Simulation summary

Compound	Symmetry	Theory	Result
Y3Co2Ge3	Cmcm	r²SCAN	square root of the per-axis mean-square displacement (MSD) of Y at 298 K 0.076 Å; square root of the per-axis mean-square displacement (MSD) of Co at 298 K 0.082 Å; square root of the per-axis mean-square displacement (MSD) of Ge at 298 K 0.076 Å
Ba$_2$GaMoO$_6$	#139	r²SCAN+U	square root of the per-axis mean-square displacement (MSD) of Ba at 298 K 0.070 Å; square root of the per-axis mean-square displacement (MSD) of Ga at 298 K 0.065 Å; square root of the per-axis mean-square displacement (MSD) of Mo at 298 K 0.053 Å; square root of the per-axis mean-square displacement (MSD) of O at 298 K 0.079 Å
AlWO$_4$	#65	r²SCAN+U	square root of the per-axis mean-square displacement (MSD) of Al at 298 K 0.061 Å; square root of the per-axis mean-square displacement (MSD) of W at 298 K 0.055 Å; square root of the per-axis mean-square displacement (MSD) of O at 298 K 0.067 Å
SrMg$_2$Pd	#63	r²SCAN	square root of the per-axis mean-square displacement (MSD) of Sr at 298 K 0.118 Å; square root of the per-axis mean-square displacement (MSD) of Mg at 298 K 0.120 Å; square root of the per-axis mean-square displacement (MSD) of Pd at 298 K 0.115 Å
TlScTe$_2$	#166	r²SCAN+rVV10	square root of the per-axis mean-square displacement (MSD) of Tl at 298 K 0.151 Å; square root of the per-axis mean-square displacement (MSD) of Sc at 298 K 0.104 Å; square root of the per-axis mean-square displacement (MSD) of Te at 298 K 0.101 Å
SrCu(OH)$_4$·H$_2$O	#13	r²SCAN	square root of the per-axis mean-square displacement (MSD) of Sr at 298 K 0.106 Å; square root of the per-axis mean-square displacement (MSD) of Cu at 298 K 0.103 Å; square root of the per-axis mean-square displacement (MSD) of O at 298 K 0.127 Å; square root of the per-axis mean-square displacement (MSD) of H at 298 K 0.201 Å
MnGa4	Im-3m	r²SCAN	square root of the per-axis mean-square displacement (MSD) of Mn at 298 K 0.060 Å; square root of the per-axis mean-square displacement (MSD) of Ga at 298 K 0.098 Å
Ca$_2$PtO$_4$	#55	r²SCAN	square root of the per-axis mean-square displacement (MSD) of Ca at 298 K 0.077 Å; square root of the per-axis mean-square displacement (MSD) of Pt at 298 K 0.054 Å; square root of the per-axis mean-square displacement (MSD) of O at 298 K 0.075 Å
tetragonal copper manganese arsenide	-	r²SCAN	square root of the per-axis mean-square displacement (MSD) of Mn at 298 K 0.104 Å; square root of the per-axis mean-square displacement (MSD) of Cu at 298 K 0.111 Å; square root of the per-axis mean-square displacement (MSD) of As at 298 K 0.088 Å
SrZnPF	P4/nmm	r²SCAN	square root of the per-axis mean-square displacement (MSD) of Sr at 298 K 0.091 Å; square root of the per-axis mean-square displacement (MSD) of Zn at 298 K 0.100 Å; square root of the per-axis mean-square displacement (MSD) of P at 298 K 0.088 Å; square root of the per-axis mean-square displacement (MSD) of F at 298 K 0.099 Å
ortho-II YBCO6.5	-	r²SCAN	square root of the per-axis mean-square displacement (MSD) of Ba at 298 K 0.082 Å; square root of the per-axis mean-square displacement (MSD) of Y at 298 K 0.070 Å; square root of the per-axis mean-square displacement (MSD) of Cu at 298 K 0.079 Å; square root of the per-axis mean-square displacement (MSD) of O at 298 K 0.094 Å
CuScTe$_2$	#12	r²SCAN+rVV10	square root of the per-axis mean-square displacement (MSD) of Cu at 298 K 0.123 Å; square root of the per-axis mean-square displacement (MSD) of Sc at 298 K 0.104 Å; square root of the per-axis mean-square displacement (MSD) of Te at 298 K 0.097 Å